Calculated properties

CaIrSn5 in P4/mmm, tetragonal
functional: r²SCAN
elastic stiffness constant C11: 111 GPa
elastic stiffness constant C12: 52.5 GPa
elastic stiffness constant C13: 53.9 GPa
elastic stiffness constant C33: 91.0 GPa
elastic stiffness constant C44: 21.9 GPa
elastic stiffness constant C66: 30.8 GPa

ThOS in P4/nmm, tetragonal
functional: r²SCAN
electron effective mass for density of states calculations: 0.55 mₑ
effective density of states in the conduction band at 300 K: 1e+19 cm^-3
energy separation to the next conduction band: 1.26 eV
hole effective mass mp*: 0.85 mₑ
hole density-of-states effective mass: 1.4 mₑ
Nv at 300 K: 4.1e+19 cm^-3

La3Zn4Ga4 in Immm, orthorhombic
functional: r²SCAN
worst-axis ρ0λ: 44.4 ×10⁻¹⁶ Ω m²

Ni5IrGe2 in Pbam, orthorhombic
functional: r²SCAN
⟨V_Bader⟩(Ni): 10.6 Å3
⟨V_Bader⟩(Ir): 16.6 Å3
⟨V_Bader⟩(Ge): 12.0 Å3

Tl2PbI2Br2 in I4/mmm, tetragonal
functional: r2SCAN+rVV10
mean atomic volume: 41.5 A^3/atom

La2GaN3 in C2/c
functional: r²SCAN
electron occupation of the 4p subshell per gallium atom: 1.1
occupied Ga 4p band center relative to the valence band maximum: -3.88 eV
electron occupation of the 2p subshell per nitrogen atom: 4.1
occupied N 2p band center relative to the valence band maximum: -1.63 eV

BaPuF5 in P4/mmm, tetragonal
functional: r2SCAN shifted to the HSE06 gap
refractive index at 589 nm (E ⊥ c): 1.62
real part of the refractive index for E ∥ c at 589 nm: 1.58

PtO2 in R-3m, rhombohedral
functional: r2SCAN+rVV10
effective mass of electrons: 1.30 mₑ

K(O2)4 in P1, triclinic
functional: r²SCAN
electron effective mass for density of states calculations: 5.3 mₑ
effective density of states in the conduction band at 300 K: 3e+20 cm^-3
energy offset of the next same-spin conduction band: 0.24 eV
absolute energy difference between the majority- and minority-spin conduction band edges: 0.17 eV
hole effective mass mp*: 13 mₑ
hole density-of-states effective mass: 9.5 mₑ

Y3RhPt2In3 in P-62m
functional: r²SCAN
reflectivity (450 nm): 50 %
reflectivity (550 nm): 42 %
reflectivity (633 nm): 47 %
reflectivity (650 nm): 47 %

Rb2HfSi2O7 in P2_1/m, monoclinic
functional: r²SCAN
effective mass of electrons: 0.54 mₑ

NbCuAuZn in P4mm, tetragonal
functional: r²SCAN
volume-normalized absorption cross section of a small nanosphere in water (400–700 nm): 18 μm²/μm³
volume-normalized absorption cross section of a small nanosphere in water (700–1350 nm): 4.3 μm²/μm³

YIrO5 in C2/c, monoclinic
functional: r²SCAN
reflectivity (450 nm): 22 %
reflectivity (550 nm): 35 %
reflectivity (633 nm): 36 %
reflectivity (650 nm): 37 %

Mg8Au2Ge in Immm
functional: r²SCAN
electron occupation of the 5d subshell per gold atom: 9.8
barycentre of the filled part of the Au 5d band referenced to the Fermi energy: -5.28 eV
electron occupation of the 4s subshell per germanium atom: 1.8
barycentre of the filled part of the Ge 4s band referenced to the Fermi energy: -8.65 eV
electron occupation of the 4p subshell per germanium atom: 4.4
barycentre of the filled part of the Ge 4p band referenced to the Fermi energy: -2.92 eV

Nb5Zn in P4/mmm, tetragonal
functional: r²SCAN
electron occupation of the 4d subshell per niobium atom: 4.3
barycentre of the filled part of the Nb 4d band referenced to the Fermi energy: -1.71 eV
electron occupation of the 3d subshell per zinc atom: 9.9
barycentre of the filled part of the Zn 3d band referenced to the Fermi energy: -7.14 eV

SrMgAl2Ge2 in P-3m1, trigonal
functional: r²SCAN
mean atomic volume: 21.6 A^3/atom

LaMg6Zn6 in Immm, orthorhombic
functional: r²SCAN
electronic density of states at the Fermi level N(EF): 0.27 per eV per atom

La2NiAu in P2_1/m, monoclinic
functional: r²SCAN
shortest La–Ni distance: 2.92 angstrom
shortest Ni–Au distance: 2.97 angstrom

ZnGa4Al4 in I4/mmm
functional: r²SCAN
ε1 at 633 nm: -60
imaginary part of the relative permittivity at 633 nm: 24

Ba3Sc2NbO9 in P-3m1, trigonal
functional: r²SCAN
average Bader charge of Ba: 1.58 e
average Bader charge of Sc: 2.09 e
average Bader charge of Nb: 2.84 e
average Bader charge of O: -1.31 e

CaMg30MnO32 in P4/mmm, tetragonal
functional: r2SCAN+U
mh* (∥ c): 0.88 mₑ

Na4CaP6O18 in C2/c
functional: r²SCAN
average Bader charge of Na: 0.91 e
average Bader charge of Ca: 1.69 e
average Bader charge of P: 3.86 e
average Bader charge of O: -1.58 e

Gd2ZnGa3 in Cm
functional: r²SCAN
mean atomic volume: 20.2 A^3/atom

Sc5Rh4Ag in P4/mmm, tetragonal
functional: r²SCAN
Sc 3d partial density of states at the Fermi level per eV per Sc atom: 0.36
Rh 4d partial density of states at the Fermi level per eV per Rh atom: 0.20
Ag 4d partial density of states at the Fermi level per eV per Ag atom: 0.060